1. I4/mmm Ba4As2O(001) on F-43m ZnS(110): r²SCAN+rVV10 with HSE06 band edges valence band offset E$_{v}$(Ba$_{4}$As$_{2}$O) − E$_{v}$(ZnS) 1.40 eV, conduction band offset E$_{c}$(Ba$_{4}$As$_{2}$O) − E$_{c}$(ZnS) -0.876 eV
2. rhombohedral Al$_{4}$C$_{3}$(0001)/trigonal Ge$_{2}$Sb$_{2}$Te$_{5}$(0001): r²SCAN+rVV10 with HSE06 band edges valence band offset E$_{v}$(Al$_{4}$C$_{3}$) − E$_{v}$(Ge$_{2}$Sb$_{2}$Te$_{5}$) 0.0179 eV, conduction band offset E$_{c}$(Al$_{4}$C$_{3}$) − E$_{c}$(Ge$_{2}$Sb$_{2}$Te$_{5}$) 1.83 eV
3. Pnma YScO3(100) on P21/c LaTaO4(100): r²SCAN+rVV10 with HSE06 band edges valence band offset E$_{v}$(YScO$_{3}$) − E$_{v}$(LaTaO$_{4}$) 0.692 eV, conduction band offset E$_{c}$(YScO$_{3}$) − E$_{c}$(LaTaO$_{4}$) 2.00 eV
4. tetragonal HfO$_{2}$(001)/pyroxene-type BiGaO$_{3}$(100): r²SCAN+rVV10 with HSE06 band edges valence band offset E$_{v}$(HfO$_{2}$) − E$_{v}$(BiGaO$_{3}$) -0.720 eV, conduction band offset E$_{c}$(HfO$_{2}$) − E$_{c}$(BiGaO$_{3}$) 2.64 eV
5. cubic ZnAl$_{2}$O$_{4}$(110)/cubic ZnSe(110): r²SCAN+rVV10 with HSE06 band edges valence band offset E$_{v}$(ZnAl$_{2}$O$_{4}$) − E$_{v}$(ZnSe) -2.63 eV, conduction band offset E$_{c}$(ZnAl$_{2}$O$_{4}$) − E$_{c}$(ZnSe) 1.07 eV
6. hexagonal CdS(10-10)/antiperovskite Na$_{3}$OCl(110), fit 2: r²SCAN+rVV10 with HSE06 band edges valence band offset E$_{v}$(CdS) − E$_{v}$(Na$_{3}$OCl) -0.193 eV, conduction band offset E$_{c}$(CdS) − E$_{c}$(Na$_{3}$OCl) -1.66 eV
7. rhombohedral ZnTiO$_{3}$(0001)/cubic GaSb(111)A: r²SCAN+rVV10 with HSE06 band edges valence band offset E$_{v}$(ZnTiO$_{3}$) − E$_{v}$(GaSb) -3.45 eV, conduction band offset E$_{c}$(ZnTiO$_{3}$) − E$_{c}$(GaSb) 0.694 eV
8. tetragonal BaZrN$_{2}$(001)/hexagonal MoTe$_{2}$(0001): r²SCAN+rVV10 with HSE06 band edges valence band offset E$_{v}$(BaZrN$_{2}$) − E$_{v}$(MoTe$_{2}$) 0.526 eV, conduction band offset E$_{c}$(BaZrN$_{2}$) − E$_{c}$(MoTe$_{2}$) 1.30 eV
9. trigonal Ho$_{2}$O$_{2}$Se(0001)/ε-GaSe(0001): r²SCAN+rVV10 with HSE06 band edges (remark: 4f levels left out) valence band offset E$_{v}$(Ho$_{2}$O$_{2}$Se) − E$_{v}$(GaSe) 1.09 eV, conduction band offset E$_{c}$(Ho$_{2}$O$_{2}$Se) − E$_{c}$(GaSe) 2.27 eV
10. Pnnm RuP2(101) on F-43m ZnTe(100): r²SCAN+rVV10 with HSE06 band edges valence band offset E$_{v}$(RuP$_{2}$) − E$_{v}$(ZnTe) -0.119 eV, conduction band offset E$_{c}$(RuP$_{2}$) − E$_{c}$(ZnTe) -1.11 eV
11. tetragonal MgAs$_{4}$(101)/tetragonal AgAlS$_{2}$(110), fit 2: r²SCAN+rVV10 with HSE06 band edges valence band offset E$_{v}$(MgAs$_{4}$) − E$_{v}$(AgAlS$_{2}$) 1.30 eV, conduction band offset E$_{c}$(MgAs$_{4}$) − E$_{c}$(AgAlS$_{2}$) -0.487 eV
12. tetragonal CdZnTe$_{2}$(112) [zincblende (110)]/tetragonal CuInSe$_{2}$(101), fit 2: r²SCAN+rVV10 with HSE06 band edges valence band offset E$_{v}$(CdZnTe$_{2}$) − E$_{v}$(CuInSe$_{2}$) 0.0879 eV, conduction band offset E$_{c}$(CdZnTe$_{2}$) − E$_{c}$(CuInSe$_{2}$) 0.876 eV